At the r2SCAN+rVV10 level, the α-PbO2 phase of TiO2 with 1 Gd substituting for Ti and 1 F for O per 16-formula-unit cell (lowest-energy configuration found, zero stress) (remark: this method missed its lab check; the rutile cell can't hold a distortion that may lower it; the α-PbO2-type cell is partly reconstructed; these methods wrongly put other TiO2 phases below rutile; the α-PbO2-type cell's phonons weren't tested) shows an energy relative to rutile of -46.0 meV per formula unit.
According to PBEsol, the α-PbO2 phase of TiO2 with 1 Pb substituting for Ti and 2 F for O per 16-formula-unit cell (lowest-energy configuration found, zero stress) (remark: the same calculation in r2SCAN+rVV10 missed its lab check; the rutile cell can't hold a distortion that may lower it; the α-PbO2-type cell is partly reconstructed; these methods wrongly put other TiO2 phases below rutile; the α-PbO2-type cell's phonons weren't tested) has an energy relative to rutile of -25.7 meV per formula unit.
According to PBEsol, the 16-formula-unit anatase TiO2 cell containing 1 Sc_Ti and 1 Cl_O (lowest-energy configuration found, zero stress) (remark: the same calculation in r2SCAN+rVV10 missed its lab check; the rutile cell can't hold a distortion that may lower it; these methods wrongly put other TiO2 phases below rutile) has an energy relative to rutile of -26.9 meV per formula unit.
At the LDA level, anatase TiO2 co-doped with 1 Y and 1 P on Ti sites per 16 formula units (lowest-energy configuration found, zero stress) (remark: the same calculation in r2SCAN+rVV10 missed its lab check; the rutile cell can't hold a distortion that may lower it; these methods wrongly put other TiO2 phases below rutile) shows an energy relative to rutile of -36.2 meV per formula unit.
According to HSE06 on r2SCAN+rVV10 geometries, anatase TiO2 co-doped with 4 Mg and 8 Sb on Ti sites per 12 formula units (lowest-energy configuration found, zero stress) (remark: the same calculation in r2SCAN+rVV10 missed its lab check; these methods wrongly put other TiO2 phases below rutile) has an energy relative to rutile of 311.1 meV per formula unit.